compound, symmetry, case, functional, remark, result
LiRhAl2, "Fm-3m, cubic", DFT-r2SCAN optimised crystal structure, PBEsol + Boltzmann transport with a constant relaxation time, the same calculation in r2SCAN missed its lab check on Hall coefficients for a constant mean free path, ordinary low-field Hall coefficient R_H at 295 K (negative for electrons) 0.698 ×10⁻¹⁰ m³/C
the reaction RuCp2* → Ru(Cp)* + (Cp)* on Al-terminated RuAl(100), -, -, optB88-vdW//rev-vdW-DF2, this method puts whole depositions too far uphill, reaction energy with each species adsorbed separately -1.99 eV
"InGaZnO4 (amorphous, low density, 5.24 g/cm³)", -, H on metal at an O vacancy holding one H (charge -1; with two electrons trapped on metals), r²SCAN, "such values missed their lab check, which had only other elements; a learned potential made the glass; some sites may ionize in a larger cell; some sites include a lasting rearrangement of the glass; most sites are probably less stable than at charge +1", size of the quadrupole coupling C_Q of ²H (mean over the 6 sites where it's bonded to 1 In and 1 Zn) 0.062 MHz
"lanthanum and gadolinium co-doped monoclinic ZrO2 (P21/c) on 6.25% and 6.25% of cation sites respectively, with 3.12% of O sites vacant for charge compensation", -, "fully relaxed, single Zr28La2Gd2O62 SQS", GGA-PBEsol, -, "orientationally averaged static dielectric constant, clamped cell 21.4; minimum principal value of the static relative permittivity tensor at fixed strain 18.3; ε_2^S (static, ε_1^S ≤ ε_2^S ≤ ε_3^S, principal values) 21.9; ε_max^S (static, largest principal value) 23.8"
amorphous SiO2 surface at a coverage of 4.1 OH per nm², -, "C atom (in a molecule with no bond to the surface; bonded to 2 H, C and Ru) of intact adsorbed RuCpEt(CO)2, adsorbed at a surface density of 0.69 × 10¹⁴ per cm²", PBEsol ΔSCF on r²SCAN+rVV10 geometries, "its lab check passed, but had no case like this; one small patch, and a learned potential made the glass; the surface is metastable, as it has a lower form", "C 1s BE (vs. E_vac of the adsorbate-free surface, one-point calibration to experiment) 288.95 eV"
"monoclinic (P21/c) Hf0.5Zr0.5O2 with Al on 3.12% of the cation sites, Ga on 3.12% of the cation sites and compensating vacancies on 1.56% of the O sites", -, "stress-free, one quasi-random Hf15Zr15AlGaO63 cell", r²SCAN, not checked against measurements, ε_∞ (mean) 4.61
"loss of one H atom from adsorbed CH3CHCH to the Ni/Si-terminated NiSi(111) surface, leaving CH3CCH* and H*", -, -, optB88-vdW//rev-vdW-DF2, not checked against measurements, reaction energy with each species adsorbed separately 0.11 eV
amorphous In-Ga-Zn-O (In:Ga:Zn = 2:1:2), -, "Zn atom (bonded to 4 O; 2.59 Å from the defect) at interstitial H (charge -1; as a hydroxyl; nearest metals Zn at 2.6 Å, In at 2.7 Å, In at 2.7 Å, Zn at 2.9 Å and In at 2.9 Å)", LAK on r²SCAN geometries, "such values missed their lab check; a learned potential made the glass; it may ionize in a larger cell; metals trap two of the electrons, and in HSE06 such forms are almost never as stable as charge +1", zinc-67 quadrupolar coupling C_Q 31.9 MHz
Al5W, P6322, 0.2 at.% excess W, r²SCAN + dilute-defect thermodynamics, this method missed its lab check on diffusion in compounds; a lower path may exist, "apparent c-axis diffusion activation energy at 300 °C, W antisite–vacancy complex mechanism, formation plus migration 3.24 eV"
LaNi2Ge2, I4/mmm, r2SCAN structure, r²SCAN with spin–orbit coupling + Boltzmann transport with a constant mean free path, the same calculation in r2SCAN missed its lab check, single-band carrier concentration at 295 K from the absolute value of the mean R_H 4.47 ×10²² cm⁻³; Hall mobility per nm of mean free path at 295 K 1.23 cm2/V·s
HCO adsorbed on Si-terminated C49-TiSi2(021) (axes a < c < b), -, -, rev-vdW-DF2, -, minimum bond length from adsorbed-species carbon to surface silicon 1.87 Å; minimum bond length from adsorbed-species oxygen to surface titanium 2.08 Å; length of the C–H bond in the adsorbed state 1.11 Å; length of the C–O bond in the adsorbed state 1.26 Å
the gas-phase dissociation Hf(MeCp)(NMe2)3 → Hf(MeCp)(NMe2)2 + NMe2, -, -, r²SCAN-D4//ωB97X-D3(BJ), not checked against measurements, BDE at 0 K 3.65 eV
adsorbed HN(CH3)2 on Al/Co-terminated CoAl(110), -, -, RPBE//rev-vdW-DF2, the same calculation in rev-vdW-DF2 missed its lab check, "E_ads (negative if bound) -0.27 eV; formation energy relative to CH4(g), NH3(g) and H2(g) 1.92 eV"
amorphous In-Ga-Zn-O (In:Ga:Zn = 1:1:4), -, "O atom (bonded to 1 Ga and 3 Zn; 3.59 Å from the defect) at interstitial H (charge -1; as H on metal; nearest metals Ga at 1.6 Å, In at 2.2 Å, Zn at 2.5 Å, In at 3.4 Å and Ga at 3.5 Å)", r²SCAN, "such values missed their lab check; a learned potential made the glass; usually not the lowest form at this charge; includes a lasting rearrangement of the glass; the sign means little, as η is near 1", ¹⁷O quadrupole coupling constant (C_Q) -1.39 MHz; quadrupolar asymmetry parameter η_Q 0.97
Ta4N3, "I4/mmm, tetragonal", "Ru diffusing interstitially, alloy with an ordered atomic arrangement", HSE06 on r²SCAN geometries, not checked against measurements; a lower path may be missing; a hybrid on so coarse a k-mesh is unreliable in a metal, "in-plane migration barrier, (001) plane 3.10 eV"
MoCp(CO)2(NO) adsorbed on Mo(110) precovered with 4.6 H per nm², -, simulation cell of 1.75 nm² in the surface plane, r²SCAN+rVV10//rev-vdW-DF2, the same calculation in rev-vdW-DF2 missed its lab check on clean surfaces; an adsorbed state may be short-lived; it may split as it lands, ΔΔE_ads vs. clean surface (positive = weaker binding) 0.04 eV